Ga$_{2}$SSe$_{2}$ (space group #164) by r²SCAN+rVV10 => V/N 21.2 Å³ per atom
MgPt$_{4}$PdSb (space group #123), +1.5% biaxial strain in the (001) plane, other dimensions held by DFT-r2SCAN => avg. NN distance r$_{NN}$ 2.732 Å, minimum first-shell distance around Sb 2.699 Å, longest Sb–neighbour distance in the first coordination sphere 2.699 Å
ScSnIO6 (space group P312) by DFT-PBEsol (remark: doubtful: two programs disagree under PBEsol) => median energy of optical transitions 5.164 eV
SnPt$_{3}$S$_{8}$ (space group #12), +2.4% biaxial strain in the (100) plane by r²SCAN+rVV10 => longest Pt–neighbour distance in the first coordination sphere 2.421 Å, lattice strain Δd/d$_{0}$ of the (100) planes -4.223 %
Sc6TeSSe (space group Cm, #8) by DFT-HSE06 => theoretical bandgap energy 0.00 eV
In5Al2Sb7 (space group I-4m2), on the lattice of Ga5Al2Sb7 by DFT-PBEsol => electron band mass 0.21 mₑ
Hf$_{4}$ZrN$_{4}$ (space group #87), -1.5% biaxial strain in the (001) plane by DFT-r2SCAN => cell parameter a 7.093 Å, length of lattice vector c 4.574 Å, theoretical density 12.43 g/cm³, avg. NN distance r$_{NN}$ 2.193 Å, minimum first-shell distance around Hf 2.182 Å, longest Hf–neighbour distance in the first coordination sphere 2.287 Å
RhC6N6H3 (space group P-31m), +2.4% biaxial strain in the (0001) plane by DFT-HSE06 (remark: doubtful: the result may have an error that comes from the set-up or the analysis) => electron band mass 2.32 mₑ
SrTaSb$_{2}$ (space group #166) by DFT-r2SCAN => theoretical density 7.554 g/cm³, avg. NN distance r$_{NN}$ 2.959 Å, cell parameter a 4.123 Å, length of lattice vector c 22.94 Å, average distance from the Ta site to its 6 nearest neighbors 2.855 Å
Ba$_{2}$GaTaO$_{6}$ (space group #225) by WC (remark: doubtful: it includes the strain energy of another functional's geometry) => formation energy per atom -2.81 eV atom⁻¹
permingeatite (Cu$_{3}$SbSe$_{4}$) by optB88-vdW => N(E) within ~0.2 eV of E$_{F}$ 0.308 states/eV per atom
PbSn$_{2}$ZnS$_{4}$ (space group #10) by SCAN+rVV10 (remark: doubtful: it includes the strain energy of another functional's geometry) => formation energy per atom -0.45 eV atom⁻¹
ordered PbZnSe$_{0.5}$Te$_{1.5}$ (space group #115) by DFT-r2SCAN => onset energy of strong light absorption (abs. coeff. 10/μm) 1.643 eV, power reflection coefficient at 589 nm 36.79 %, index of refraction at 589 nm 3.829, extinction coefficient k at 589 nm 0.956, index of refraction at 193 nm 1.339, extinction coefficient k at 193 nm 1.702
dimorphite (tetraarsenic trisulfide) by DD-r²SCANH (remark: doubtful: the cell may not be fully relaxed) => theoretical E$_{g}$ (direct) 3.540 eV
SrP6 (space group Fddd), at 4 GPa by DFT (LDA) => theoretical bandgap energy 0.00 eV
cadmium orthogermanate (Cd$_{2}$GeO$_{4}$) (space group #122) by DFT-r2SCAN => lowest ω$_{opt}$(Γ) (< 0 if imaginary) 60.60 cm-1